Calculated properties

We ran r2SCAN meta-GGA on samarium oxyfluoride (SmOF) [Pnma] (T/K = 300) and found that its frequency below which heat is carried in 100 nm grains (50%) is 81 cm-1 and its frequency below which heat is carried in 100 nm grains (90%) is 313 cm-1.

When cerium fluorosulfide (CeSF) [P4/nmm] (T/K = 600) is calculated with r2SCAN meta-GGA, the frequency below which heat is carried in 100 nm grains (50%) is 76 cm-1 and the frequency below which heat is carried in 100 nm grains (90%) is 216 cm-1.

When VSbP₂O₈ [P2₁/m] (T/K = 300) is calculated with r2SCAN+U, the frequency below which heat is carried in 100 nm grains (50%) is 67 cm-1 and the frequency below which heat is carried in 100 nm grains (90%) is 260 cm-1.

When AmI2 [P21/c] (at 300 K) is calculated with r2SCAN+rVV10, the frequency below which heat is carried in 100 nm grains (50%) is 24 cm-1 and the frequency below which heat is carried in 100 nm grains (90%) is 71 cm-1.

When HfMnSr₂S₅ [Cmc2₁] (T/K = 300) is calculated with r2SCAN meta-GGA, the frequency below which heat is carried in 100 nm grains (50%) is 51 cm-1 and the frequency below which heat is carried in 100 nm grains (90%) is 145 cm-1.

We ran r2SCAN meta-GGA on Al₁₀Ba₃GeO₂₀ [C2/m] (T/K = 300) and found that its frequency below which heat is carried in 100 nm grains (50%) is 100 cm-1 and its frequency below which heat is carried in 100 nm grains (90%) is 404 cm-1.

When CrZnP₂O₇ [P1̄] (T/K = 600) is calculated with r2SCAN+U, the frequency below which heat is carried in 100 nm grains (50%) is 87 cm-1 and the frequency below which heat is carried in 100 nm grains (90%) is 511 cm-1.

When MgPSe₂S [C2/m] (T/K = 600) is calculated with r2SCAN+rVV10, the frequency below which heat is carried in 100 nm grains (50%) is 48 cm-1 and the frequency below which heat is carried in 100 nm grains (90%) is 92 cm-1.